Calculated properties

r2SCAN+rVV10 run on 2H-niobium diselenide in P6_3/mmc, No. 194 finished: one-dimensional rms displacement of Nb atoms at 0 K = 0.035 Å, one-dimensional rms displacement of Se atoms at 0 K = 0.039 Å
r2SCAN+U run on Ba2Co(AsO4)2 in P-1, at 300 K finished: a-axis lattice thermal conductivity = 2.4 W/(m·K), b-direction phonon thermal conductivity kph = 1.8 W/(m·K), c-axis lattice thermal conductivity = 1.7 W/(m·K)
r2SCAN+U run on Ni2VO7P in Cm, No. 8, at 600 K finished: a-axis lattice thermal conductivity of a single 100 nm grain = 2.0 W/(m·K), lattice thermal conductivity κL of an individual 100 nm crystallite along the b axis = 1.7 W/(m·K), c-axis lattice thermal conductivity of a single 100 nm grain = 1.9 W/(m·K)
r2SCAN+rVV10 run on GeSbP in Pm, No. 6, at 300 K finished: median mean free path (MFP) of heat-conducting phonons = 91 nm, median vg (heat carriers) = 2.0 km/s, median τ of heat-carrying phonons = 54 ps